DFT results

transition state 3 in the aqueous-phase Ge–O scission of the GeO2 model cluster Ge(OH)2F-OGe(OH)3 by HCl (3 further explicit waters, etchant at 1 mol/L, its parts already together, associative path; at this point: Ge-O breaks) was studied in B3LYP-D4/C-PCM, where its Ge-O distance (bond to the leaving group) equals 2.762 Å and its magnitude of the imaginary frequency equals 53 cm-1.
the fourth transition state in the aqueous cleavage of the Ge-O bond of GeCl2(OH)-OGeH3 (a cluster model of GeO2) by F⁻ (3 further explicit waters, etchant at 1 mol/L, associative path; at this point: Ge-O breaks) was studied in B3LYP-D4/C-PCM, where its Ge-O distance (bond to the leaving group) equals 2.786 Å and its magnitude of the imaginary frequency equals 62 cm-1.
the third transition state in the aqueous cleavage of the Ge-O bond of Ge(OH)3-OH by HF2⁻ (3 further explicit waters, etchant at 1 mol/L, associative path; at this point: Ge-O breaks) was studied in B3LYP-D4/C-PCM, where its Ge-O distance (bond to the leaving group) equals 2.768 Å and its magnitude of the imaginary frequency equals 92 cm-1.
Within B3LYP-D4/C-PCM, transition state 3 in the aqueous-phase Ge–O scission of the GeO2 model cluster GeCl2(OH)-OGeH3 by HF (3 further explicit waters, etchant at 1 mol/L, associative path; at this point: Ge-O breaks) (remark: the vibrations don't confirm a saddle) is found to have a Ge-O distance (bond to the leaving group) of 3.445 Å and a magnitude of the imaginary frequency of 7 cm-1.
the second transition state in the aqueous cleavage of the Ge-O bond of GeCl(OH)2-OGeH3 (a cluster model of GeO2) by acid hydrolysis with H3O⁺ (3 further explicit waters, etchant at 1 mol/L, associative path; at this point: H transfer) was studied in B3LYP-D4/C-PCM, where its Ge-O distance (bond to the leaving group) equals 1.961 Å and its magnitude of the imaginary frequency equals 463 cm-1.
the third transition state in the aqueous cleavage of the Ge-O bond of GeCl2(OH)-OGeH3 (a cluster model of GeO2) by H2O2 (keeping its O-O bond) (3 further explicit waters, etchant at 1 mol/L, associative path; at this point: Ge-O breaks) was studied in B3LYP-D4/C-PCM, where its Ge-O distance (bond to the leaving group) equals 2.481 Å and its magnitude of the imaginary frequency equals 91 cm-1.
Within B3LYP-D4/C-PCM, the first intermediate in the aqueous cleavage of the Ge-O bond of Ge(OH)2F-OSiH3 (a cluster model of SiGe's oxide) by HF with H3O⁺ (3 further explicit waters, etchant at 1 mol/L, its parts already together, associative path; at this point: adduct) is found to have a Ge-O distance (bond to the leaving group) of 1.815 Å.
Within B3LYP-D4/C-PCM, the second transition state in the aqueous cleavage of the Ge-O bond of Ge(OH)3-OSi(OH)3 (a cluster model of SiGe's oxide) by OH⁻ (3 further explicit waters, etchant at 1 mol/L, associative path; at this point: Ge-O breaks) is found to have a Ge-O distance (bond to the leaving group) of 2.548 Å and a magnitude of the imaginary frequency of 92 cm-1.
the first transition state in the aqueous cleavage of the Ge-O bond of GeH(GeH3)2-OH (a cluster model of germanium) by H2O2 (keeping its O-O bond) (3 further explicit waters, etchant at 1 mol/L, associative path; at this point: Ge-O forms and 2 H transfers) was studied in B3LYP-D4/C-PCM, where its Ge-O distance (bond to the leaving group) equals 1.997 Å, its magnitude of the imaginary frequency equals 100 cm-1, its Ge-O distance (forming bond) equals 2.172 Å and its angle between the forming bond and the bond to the leaving group equals 165 degrees.
the first intermediate species in the splitting of the Ge–O linkage of GeCl2(OH)–OGeH3 (a molecular cluster model of GeO2) by HCl attack in water (3 further explicit waters, etchant at 1 mol/L, its parts already together, associative path; at this point: adduct) was studied in B3LYP-D4/C-PCM, where its Ge-O distance (bond to the leaving group) equals 1.789 Å.
the third transition state in the aqueous cleavage of the Ge-O bond of GeCl(OH)2-OGeH3 (a cluster model of GeO2) by HF with H3O⁺ (3 further explicit waters, etchant at 1 mol/L, its parts already together, associative path; at this point: Ge-O breaks) was studied in B3LYP-D4/C-PCM, where its Ge-O distance (bond to the leaving group) equals 2.870 Å and its magnitude of the imaginary frequency equals 34 cm-1.
Within B3LYP-D4/C-PCM, the second saddle point on the path by which water cleaves the Ge–O bond of the GeO2 model compound Ge(OH)2F-OGe(OH)3 in aqueous solution (3 further explicit waters, in pure water, associative path; at this point: H transfer) is found to have a Ge-O distance (bond to the leaving group) of 1.796 Å and a magnitude of the imaginary frequency of 537 cm-1.